{"formula": "amorphous InGaZnO_x (In/Ga/Zn molar ratio 4/2/3)", "case": "Zn atom (bonded to 5 O; to 4 O without the defect; 2.48 Å from the defect) at interstitial H (charge +1; as a hydroxyl; nearest metals Zn at 2.5 Å, Zn at 2.5 Å, In at 2.5 Å, Ga at 2.8 Å and Ga at 2.8 Å)", "xc": "r²SCAN", "remark": "not checked against measurements; a learned potential made the glass; without the cell's charged background, about 0.2 eV higher per unit of positive charge; with the core hole its sign may differ", "initial-state Zn 1s core-level binding energy shift relative to the Zn average in the defect-free film [eV]": -0.06, "defect-induced initial-state shift in the Zn 1s binding energy of the same atom [eV]": 0.13}
{"formula": "amorphous InGaZnO4 of low density (5.24 g/cm³)", "case": "Zn atom (bonded to 4 O; to 5 O without the defect; 2.46 Å from the defect) at an O vacancy (charge 0; the missing O was bonded to 1 In, 1 Ga and 2 Zn; nearest metals Ga at 1.5 Å, In at 1.9 Å, Zn at 2.4 Å, Zn at 2.5 Å and Zn at 3.6 Å)", "xc": "r²SCAN", "remark": "not checked against measurements; a learned potential made the glass; with the core hole its sign may differ", "initial-state Zn 1s core-level binding energy shift relative to the Zn average in the defect-free film [eV]": 0.64, "defect-induced initial-state shift in the Zn 1s binding energy of the same atom [eV]": 0.26}
{"formula": "amorphous indium zinc oxide with an atomic In:Zn ratio of 1:2", "case": "Zn atom (bonded to 5 O; 3.16 Å from the defect) at an O vacancy holding two H (charge +2; as one H on metal and a hydroxyl; the missing O was bonded to 2 In and 2 Zn; nearest metals Zn at 1.9 Å, In at 2.0 Å, In at 2.3 Å, Zn at 3.0 Å and Zn at 3.5 Å)", "xc": "r²SCAN", "remark": "not checked against measurements; a learned potential made the glass; without the cell's charged background, about 0.2 eV higher per unit of positive charge; with the core hole its sign may differ", "initial-state Zn 1s core-level binding energy shift relative to the Zn average in the defect-free film [eV]": 0.06, "defect-induced initial-state shift in the Zn 1s binding energy of the same atom [eV]": 0.06}
{"formula": "amorphous InGaZnO_x (In/Ga/Zn molar ratio 1/4/1)", "case": "Zn atom (bonded to 4 O; to 5 O without the defect; 3.74 Å from the defect) at an O vacancy holding one H (charge +1; as H on metal; the missing O was bonded to 3 Ga; nearest metals Ga at 1.8 Å, Ga at 2.3 Å, Ga at 2.8 Å, Ga at 3.0 Å and Ga at 3.1 Å)", "xc": "r²SCAN", "remark": "not checked against measurements; a learned potential made the glass; without the cell's charged background, about 0.2 eV higher per unit of positive charge; with the core hole its sign may differ", "initial-state Zn 1s core-level binding energy shift relative to the Zn average in the defect-free film [eV]": -0.39, "defect-induced initial-state shift in the Zn 1s binding energy of the same atom [eV]": 0.00}
{"formula": "amorphous indium zinc oxide with an atomic In:Zn ratio of 1:3", "case": "Zn atom (bonded to 4 O; 3.03 Å from the defect) at an O vacancy holding two H (charge +2; as one H on metal and a hydroxyl; the missing O was bonded to 1 In and 3 Zn; nearest metals Zn at 1.9 Å, Zn at 1.9 Å, In at 2.4 Å, Zn at 2.5 Å and Zn at 3.0 Å)", "xc": "r²SCAN", "remark": "not checked against measurements; a learned potential made the glass; without the cell's charged background, about 0.2 eV higher per unit of positive charge; with the core hole its sign may differ", "initial-state Zn 1s core-level binding energy shift relative to the Zn average in the defect-free film [eV]": -0.18, "defect-induced initial-state shift in the Zn 1s binding energy of the same atom [eV]": 0.17}
{"formula": "amorphous gallium zinc oxide with an atomic Ga:Zn ratio of 1:1", "case": "Zn atom (bonded to 5 O; 3.99 Å from the defect) at an O vacancy holding one H (charge -1; as H on metal; the missing O was bonded to 2 Ga and 2 Zn; nearest metals Ga at 1.3 Å, Zn at 1.8 Å, Zn at 2.1 Å, Zn at 3.2 Å and Zn at 3.4 Å)", "xc": "r²SCAN", "remark": "not checked against measurements; a learned potential made the glass; metals trap two of the electrons, and in HSE06 such forms are almost never as stable as charge +1; without the cell's charged background, about 0.2 eV higher per unit of positive charge; with the core hole its sign may differ", "initial-state Zn 1s core-level binding energy shift relative to the Zn average in the defect-free film [eV]": 0.20, "defect-induced initial-state shift in the Zn 1s binding energy of the same atom [eV]": 0.06}
{"formula": "amorphous InGaZnO_x (In/Ga/Zn molar ratio 1/1/4)", "case": "Zn atom (bonded to 4 O; 3.35 Å from the defect) at an O vacancy holding one H (charge +1; as H on metal; the missing O was bonded to 1 In, 1 Ga and 1 Zn; nearest metals In at 1.8 Å, Zn at 2.5 Å, Ga at 2.6 Å, In at 3.2 Å and Zn at 3.4 Å)", "xc": "r²SCAN", "remark": "not checked against measurements; a learned potential made the glass; without the cell's charged background, about 0.2 eV higher per unit of positive charge; with the core hole its sign may differ", "initial-state Zn 1s core-level binding energy shift relative to the Zn average in the defect-free film [eV]": 0.33, "defect-induced initial-state shift in the Zn 1s binding energy of the same atom [eV]": -0.04}
{"formula": "amorphous InGaZnO_x (In/Ga/Zn molar ratio 1/3/2)", "case": "Zn atom (bonded to 4 O; 2.97 Å from the defect) at interstitial H (charge -1; as a hydroxyl; nearest metals Ga at 2.4 Å, Zn at 2.6 Å, In at 2.9 Å, Zn at 3.0 Å and Zn at 3.0 Å)", "xc": "r²SCAN", "remark": "not checked against measurements; a learned potential made the glass; metals trap two of the electrons, and in HSE06 such forms are almost never as stable as charge +1; includes a lasting rearrangement of the glass; without the cell's charged background, about 0.2 eV higher per unit of positive charge; with the core hole its sign may differ", "initial-state Zn 1s core-level binding energy shift relative to the Zn average in the defect-free film [eV]": 0.32, "defect-induced initial-state shift in the Zn 1s binding energy of the same atom [eV]": 0.11}
{"formula": "amorphous InGaZnO_x (In/Ga/Zn molar ratio 2/1/2)", "case": "Zn atom (bonded to 4 O; 2.29 Å from the defect) at an O vacancy (charge +2; the missing O was bonded to 1 Ga and 3 Zn; nearest metals Ga at 2.1 Å, Zn at 2.2 Å, Zn at 2.3 Å, Zn at 2.7 Å and Zn at 3.2 Å)", "xc": "r²SCAN", "remark": "not checked against measurements; a learned potential made the glass; includes a lasting rearrangement of the glass; without the cell's charged background, about 0.2 eV higher per unit of positive charge; with the core hole its sign may differ", "initial-state Zn 1s core-level binding energy shift relative to the Zn average in the defect-free film [eV]": 0.33, "defect-induced initial-state shift in the Zn 1s binding energy of the same atom [eV]": 0.38}
{"formula": "amorphous InGaZnO_x (In/Ga/Zn molar ratio 1/3/6)", "case": "Zn atom (bonded to 4 O; to 5 O without the defect; 2.53 Å from the defect) at an O vacancy (charge 0; the missing O was bonded to 2 Ga and 2 Zn; nearest metals Ga at 1.4 Å, Ga at 1.6 Å, Zn at 2.1 Å, Zn at 2.5 Å and Zn at 3.3 Å)", "xc": "r²SCAN", "remark": "not checked against measurements; a learned potential made the glass; with the core hole its sign may differ", "initial-state Zn 1s core-level binding energy shift relative to the Zn average in the defect-free film [eV]": -0.20, "defect-induced initial-state shift in the Zn 1s binding energy of the same atom [eV]": 0.15}
{"formula": "amorphous InGaZnO_x (In/Ga/Zn molar ratio 2/1/1)", "case": "Zn atom (bonded to 5 O; 2.78 Å from the defect) at an O vacancy holding two H (charge +2; as one H on metal and a hydroxyl; the missing O was bonded to 4 In; nearest metals In at 2.0 Å, In at 2.3 Å, In at 2.4 Å, In at 2.7 Å and In at 3.6 Å)", "xc": "r²SCAN", "remark": "not checked against measurements; a learned potential made the glass; without the cell's charged background, about 0.2 eV higher per unit of positive charge; with the core hole its sign may differ", "initial-state Zn 1s core-level binding energy shift relative to the Zn average in the defect-free film [eV]": 0.15, "defect-induced initial-state shift in the Zn 1s binding energy of the same atom [eV]": 0.37}
{"formula": "amorphous InGaZnO_x (In/Ga/Zn molar ratio 5/1/6)", "case": "Zn atom (bonded to 5 O; 2.47 Å from the defect) at an O vacancy holding two H (charge +2; as one H on metal and a hydroxyl; the missing O was bonded to 2 In and 1 Ga; nearest metals Ga at 1.7 Å, In at 2.1 Å, Zn at 3.2 Å, In at 3.3 Å and Zn at 3.4 Å)", "xc": "r²SCAN", "remark": "not checked against measurements; a learned potential made the glass; without the cell's charged background, about 0.2 eV higher per unit of positive charge; with the core hole its sign may differ", "initial-state Zn 1s core-level binding energy shift relative to the Zn average in the defect-free film [eV]": 0.12, "defect-induced initial-state shift in the Zn 1s binding energy of the same atom [eV]": 0.01}
{"formula": "amorphous gallium zinc oxide with an atomic Ga:Zn ratio of 1:5", "case": "Zn atom (bonded to 4 O; 3.46 Å from the defect) at an O vacancy holding one H (charge -1; as H on metal; the missing O was bonded to 4 Zn; nearest metals Zn at 1.4 Å, Zn at 1.6 Å, Zn at 1.8 Å, Zn at 2.2 Å and Zn at 3.6 Å)", "xc": "r²SCAN", "remark": "not checked against measurements; a learned potential made the glass; metals trap two of the electrons, and in HSE06 such forms are almost never as stable as charge +1; without the cell's charged background, about 0.2 eV higher per unit of positive charge; with the core hole its sign may differ", "initial-state Zn 1s core-level binding energy shift relative to the Zn average in the defect-free film [eV]": -0.11, "defect-induced initial-state shift in the Zn 1s binding energy of the same atom [eV]": -0.07}
{"formula": "amorphous InGaZnO_x (In/Ga/Zn molar ratio 2/1/3)", "case": "Zn atom (bonded to 5 O; 2.91 Å from the defect) at an O vacancy (charge 0; the missing O was bonded to 2 In, 1 Ga and 1 Zn; nearest metals Ga at 1.7 Å, In at 2.1 Å, In at 2.4 Å, Zn at 2.7 Å and Zn at 2.9 Å)", "xc": "r²SCAN", "remark": "not checked against measurements; a learned potential made the glass; it may ionize in a larger cell; with the core hole its sign may differ", "initial-state Zn 1s core-level binding energy shift relative to the Zn average in the defect-free film [eV]": -0.18, "defect-induced initial-state shift in the Zn 1s binding energy of the same atom [eV]": 0.12}
{"formula": "amorphous indium zinc oxide with an atomic In:Zn ratio of 2:1", "case": "Zn atom (bonded to 4 O; 2.33 Å from the defect) at interstitial H (charge -1; as a hydroxyl; nearest metals In at 2.3 Å, Zn at 2.3 Å, In at 2.4 Å, In at 2.5 Å and In at 2.9 Å)", "xc": "r²SCAN", "remark": "not checked against measurements; a learned potential made the glass; it may ionize in a larger cell; metals trap two of the electrons, and in HSE06 such forms are almost never as stable as charge +1; includes a lasting rearrangement of the glass; without the cell's charged background, about 0.2 eV higher per unit of positive charge; with the core hole its sign may differ", "initial-state Zn 1s core-level binding energy shift relative to the Zn average in the defect-free film [eV]": -0.13, "defect-induced initial-state shift in the Zn 1s binding energy of the same atom [eV]": 0.08}
{"formula": "amorphous gallium zinc oxide with an atomic Ga:Zn ratio of 1:2", "case": "Zn atom (bonded to 4 O; 3.45 Å from the defect) at an O vacancy holding one H (charge +1; as H on metal; the missing O was bonded to 2 Ga and 1 Zn; nearest metals Ga at 1.8 Å, Zn at 1.9 Å, Zn at 2.5 Å, Ga at 3.2 Å and Zn at 3.6 Å)", "xc": "r²SCAN", "remark": "not checked against measurements; a learned potential made the glass; includes a lasting rearrangement of the glass; without the cell's charged background, about 0.2 eV higher per unit of positive charge; with the core hole its sign may differ", "initial-state Zn 1s core-level binding energy shift relative to the Zn average in the defect-free film [eV]": 0.15, "defect-induced initial-state shift in the Zn 1s binding energy of the same atom [eV]": -0.12}